When CuSi<sub>2</sub>P<sub>3</sub> [#44] (ε<sub>biax</sub> = -1% in the (100) plane) is calculated with DFT (PBEsol) (remark: without LO-TO splitting), the ω<sub>max</sub>(Γ) is 527 cm⁻¹.
We ran SevenNet-0 (machine-learned potential) on Nb<sub>2</sub>AlC [#160] (remark: without LO-TO splitting) and found that its ω<sub>max</sub>(Γ) is 605 cm⁻¹.